DFT results

Within r2SCAN meta-GGA, a neutral Ga monovacancy (VGa) (site 6 of 7) in Ga7PAs6 in #8 (42-atom cell) (remark: doubtful: the moment doesn't fit the electron count, so bands are partly filled on this k-mesh) is found to have a total magnetic moment per cell of 0.501 μB and a largest on-site spin moment of 0.081 μB.
A substitutional Co impurity (CoCr) in bcc chromium (1 in 32) was studied in DFT (PBEsol), where its DOS within ~0.4 eV of EF equals 0.776 states/eV per atom, its spin polarization near the Fermi level equals 5.97 %, its total magnetic moment per cell equals 2.153 μB and its largest on-site spin moment equals 1.003 μB.
The (001) surface of Ca4Sn2N in I41/amd (21.5 Å film) was studied in HSEsol, where its workfunction equals 3.84 eV.
Ni substituting for Fe in Fe3Sn in P63/mmc (1 in 18) was studied in DFT (PBEsol), where its lattice parameter along the a axis equals 5.340 Å, its lattice constant c equals 4.254 Å, its average distance from the dopant site to its 12 nearest neighbors equals 2.638 Å and its relative change in volume per atom equals -0.244 %.
Within r²SCAN+rVV10, a Ti dopant on a Sc site (TiSc) in MgScCrS4 in #74 (1 in 4) is found to have a total magnetic moment per cell of 13 μB and a largest on-site spin moment of 2.918 μB.
An As dopant on a Zn site (AsZn) in cubic zinc peroxide (1 in 16) was studied in r²SCAN+rVV10, where its total magnetic moment per cell equals 1 μB and its largest on-site spin moment equals 0.059 μB.
An Au dopant on a Cd site (AuCd) in KNaCdSnS4 in #82 (1 in 4) was studied in MACE-MPA-0 (machine-learned potential), where its energy of substitution equals 1.47 eV.
A neutral Ta monovacancy (VTa) in TaW2Mo in #71 (36-atom cell) was studied in DFT (PBEsol), where its DOS within ~0.4 eV of EF equals 0.544 states/eV per atom.
Within r²SCAN+D3(BJ), Pb2TiRuO6 in #6 is found to have a cell volume per atom of 13.6 Å³ per atom.
Hf substituting for Ta in TaMnPt2 in P4/mmm (1 in 8) was studied in DFT (PBEsol) (remark: doubtful: the average over energy may be far from the value at the Fermi level itself, and can even change the other way), where its DOS within ~0.4 eV of EF equals 0.476 states/eV per atom and its spin polarization near the Fermi level equals -42.68 %.
Within r2SCAN meta-GGA, the (010) surface plane of brookite (titanium dioxide) (4.6 Å film) is found to have an electron affinity χ of 4.66 eV. In the lab, TiO2 (phase not stated) shows an electron affinity of 4 eV.
KNa2YCl6 in #146 was studied in r2SCAN meta-GGA, where its theoretical largest Eg near the Fermi energy equals 5.907 eV and its theoretical ε(lowest unoccupied) − ε(highest occupied) equals 5.907 eV.
A Hf dopant on a Ca site (HfCa) in CaTi2O4 in #63 (1 in 6) was studied in DFT-LDA (remark: doubtful: it includes the strain energy of another functional's geometry), where its energy of substitution equals 1.76 eV.
Within rVV10, a Re dopant on an In site (ReIn) in Bi2Te3-type indium(III) telluride (1 in 14) is found to have an energy of substitution of 1.48 eV.
Within r2SCAN meta-GGA, neutral interstitial Hf (Hf_i) in Hf4ZrS9Se in #156 (60-atom cell, from the pure elements) (remark: doubtful: it includes the strain energy of another functional's geometry) is found to have an energy of formation of -0.97 eV.
Ti23PbAl8O4 in P4mm was studied in HSE06 hybrid DFT, where its theoretical ε(lowest unoccupied) − ε(highest occupied) equals 0.000 eV.